## CHCHCHCCHCH* → CHCHCCHCHC* + H* on Rh(100)
harmonic transition-state theory on rev-vdW-DF2 results
remark: this method missed its lab check on barriers
200 °C forward rate constant, log10(k/s⁻¹): 8.6
300 °C forward rate constant, log10(k/s⁻¹): 9.5
400 °C forward rate constant, log10(k/s⁻¹): 10.0
log10(k_rev/s⁻¹) at 300 °C, per site at unit coverages: 6.5

## reaction MoO2(acac)2* → MoO(acac)2* + O* on Mo(110) precovered with 9.1 CO per nm², 1.75 nm² cell, acac: acetylacetonate
harmonic transition-state theory on rev-vdW-DF2 results
remark: this method missed its lab check on clean surfaces' barriers; the barrier may be too high, as the path starts above the reactants' lowest state; may be too fast, as any rise to the separated fragments isn't counted
200 °C forward rate constant, log10(k/s⁻¹): 5.2
300 °C forward rate constant, log10(k/s⁻¹): 6.3
400 °C forward rate constant, log10(k/s⁻¹): 7.1
log10 of the reactive sticking coefficient at 300 °C, neglecting site blocking by the layer: 0.0

## the reaction Ru(cyclo[C(C(CH3)2)CHCHC(CH3)CHCH])(chd)* → Ru(chd)* + cyclo[C(C(CH3)2)CHCHC(CH3)CHCH]* on Ru(10-11), chd: 1,3-cyclohexadiene
harmonic transition-state theory on rev-vdW-DF2 results
remark: this method missed its lab check on barriers; an adsorbate's ring lies on the surface, and has nearly left its metal; the saddle has no imaginary mode on a rigid slab; the barrier may be too low, as DFT didn't follow the whole path
200 °C forward rate constant, log10(k/s⁻¹): 6.2
300 °C forward rate constant, log10(k/s⁻¹): 7.3
log10(k_rev/s⁻¹) at 300 °C, per site at unit coverages: 3.3